tetragonal strontium titanate (space group I4/mcm, No. 140), (1 0 0) surface plane, 8.2 Å film
functional: DFT (PBEsol)
surface energy: 1.13 J/m2

layered hexagonal aluminum nitride, (101̄0) surface plane, 14.3 Å film
functional: HSE06@PBE
electron affinity: 2.55 eV
observed: AlN (wurtzite, P63mc): electron affinity = 1.9 eV (298 K)

TaTiPN (space group I-4m2)
functional: SevenNet-0 (machine-learned potential)
formation energy: -1.00 eV/atom

bcc indium, (1 1 1) surface plane, 15.1 Å film
functional: DFT (PBEsol)
remark: doubtful
density of states within about 0.2 eV of the Fermi level: 0.315 states/eV per atom

MgZnSe2 (space group P3m1)
functional: DFT (PBE)
computed band gap: 1.57 eV

CrPSe₄ (space group C2/m, No. 12)
functional: DFT-LDA
largest spin moment on one atom: 2.619 μB

VSi₂ (vanadium disilicide), slab model of the (001) surface, about 10 Å thick, with Nb for the outermost V
functional: DFT-LDA
work function: 3.97 eV

α-Sr₂CrO₄
functional: DFT (PBEsol)
density of states within about 0.2 eV of the Fermi level: 0.371 states/eV per atom
spin polarisation near the Fermi level: 89.82 %
largest spin moment on one atom: 1.475 μB

WSiC2 (space group P3m1), (11-20) surface, 9.3 Å film
functional: DFT (PBEsol)
density of states within about 0.2 eV of the Fermi level: 0.346 states/eV per atom

HfTiN (space group Cmmm, No. 65), neutral Ti-on-Hf antisite defect, 24-atom cell, from the pure elements
functional: WC
remark: doubtful: it includes the strain energy of another functional's geometry
formation energy: 0.19 eV

InSb2Se4Br (space group C2/m), sheet, 2 layers
functional: DFT-LDA
ionization potential: 5.75 eV

Cs₂FCl (space group P4/mbm, No. 127)
functional: DFT (PBEsol)
volume: 30.7 Å³/atom